Calculated properties

[harmonic transition-state theory on r2SCAN+rVV10//rev-vdW-DF2] reaction Ti(N(CH3)2)2Cl2* → Ti(N(CH3)2)2Cl* + Cl* on Al-terminated Al3Ti(110) precovered with 8.6 C per nm², in-plane cell area 1.4 nm² (remark: the same calculation in rev-vdW-DF2 missed its lab check on clean surfaces' barriers; the surface itself rearranges; the layer rearranges into a higher form than its reference, and a lower one may exist; an adsorbed state may be short-lived; the layer rearranges into a lower form than its reference; the layer has a lower arrangement that the search missed; the barrier may be too high, as the path starts above the reactants' lowest state; counts from the reactant's rearranged layer; may include a further rebuilding of the surface; the barrier may be too low, as DFT didn't follow the whole path): log10 of the backward rate constant in s⁻¹ (300 °C, per site at unit coverages) = -0.1
[rev-vdW-DF2] CH2CHCHC on the Al/Cu-terminated (101) facet of the θ phase of CuAl2 (remark: the surface itself rearranges): shortest bond from adsorbate C to surface Al = 1.99 Å, shortest bond from adsorbate C to surface Cu = 2.29 Å, longest C-C bond length within the adsorbate = 1.49 Å, longest C-H bond length within the adsorbate = 1.11 Å
[transition-state theory on r2SCAN+rVV10] amorphous CaMgSi2O6, reaction Si-O + NH3 → Si-NH2 + H-O of one molecule with one Si-O bond, at one 1.68 Å bond picked as typical, with the attacked Si bonded to 4 O, and the leaving O to 2 Si and 1 Mg at angles of 96° and 126° to the bond (remark: not checked against measurements; a learned potential made the glass; other bonds change too; includes the molecule's move from another atom, where it may react more easily; rough, as the saddle's unstable mode wasn't resolved; no tunnelling or back reaction): log10 of the prefactor in s⁻¹ (including the zero-point term, 25 °C) = 14.8, log10 of the prefactor in s⁻¹ (including the zero-point term, 400 °C) = 13.7, log10 of the prefactor in s⁻¹ (including the zero-point term, 900 °C) = 13.4
[HISS] oxygen vacancy with 2 incorporated hydrogen atoms near the interface of amorphous HfO2 on amorphous SiO2, 1.2 Å into the a-HfO2 from interface 1 (remark: one site in one model; the passivant doesn't stay bonded at the defect; the same calculation in HSE06 missed its lab check): transition level above valence band of amorphous HfO2 (+4/+2) = 3.32 eV
[a mean-field microkinetic model on RPBE//rev-vdW-DF2 (worse than guessing on published processes)] thermal ALD of CuAl on Al/Cu-terminated η2-CuAl(001) (axes b < c < a) from [Cu(iPr-amd)]2, then AlI3, then H2, doses: 10 Pa for 2 s then 100 Pa for 10 s then 100 Pa for 10 s, with 5 s purges, iPr-amd: N,N'-diisopropylacetamidinate (remark: this model missed its lab check; growth from the precursor alone may be false; the precursor already loosens a ligand as it lands; the model has no sink for the precursor's carbon, so any that stays limits growth; no growth of CuAl, with solid C favoured; that may be false, as this functional puts deposition too far uphill): net Al growth per cycle (300 °C) = -0.041 atoms/nm², net Cu growth per cycle (300 °C) = -0.018 atoms/nm²
[r2SCAN ΔSCF on r2SCAN+rVV10 geometries] bare (111)-oriented copper surface, surface Cu atom (bonded to 9 Cu, and to Ta of the adsorbate; 0.1 Å above the adsorbate-free surface's top heavy atom) beside the adsorbed product of the step Ta(NMe2)5 → Ta(NMe2)4* + NMe2*, areal coverage of 1.14 per square nanometer (remark: its lab check passed, but had no case like this; the product may have lower forms): core-level Cu 2p3/2 binding energy (from the Fermi level, calibrated to one measured line) = 932.55 eV, core-level Cu 2p3/2 binding-energy shift (relative to the substrate's own line) = -0.25 eV, initial-state part of the Cu 2p3/2 shift (relative to the substrate's own line) = -0.23 eV, final-state (screening) part of the Cu 2p3/2 shift (relative to the substrate's own line) = -0.02 eV
[r2SCAN+rVV10] α-cristobalite SiO2(101) with 4.9 single silanols per nm², band of the Si-O stretch of OH bonded to Ir and Si (one mode per cell) at the reacting site after the step O-H* + Ir(EtCp)(cod) → O-Ir(cod)* + EtCpH (cod = 1,5-cyclooctadiene), 1.6 nm² cell (remark: such values missed their lab check in r2SCAN+rVV10; the product may have lower forms): harmonic wavenumber = 850 cm-1
[r2SCAN with half a core hole] amorphous GaZnO_x (Ga/Zn = 2/1), O atom (of a hydroxyl; neighbours Ga at 1.90 Å (which has 4 O), Zn at 2.11 Å (5 O), Zn at 2.14 Å (5 O); H at 1.000 Å; 1.0 Å from the defect) at interstitial H (charge +1; as a hydroxyl; nearest metals Ga at 2.3 Å, Zn at 2.4 Å, Ga at 2.5 Å, Ga at 2.5 Å and Zn at 2.6 Å), 1 eV smearing, energy calibration from the experimental ZnO peak position (remark: not checked against measurements; a learned potential made the glass): peak cross-section of the O K-edge absorption (1st of 2 peaks) = 1.00 Mb, peak cross-section of the O K-edge absorption (2nd of 2 peaks) = 2.07 Mb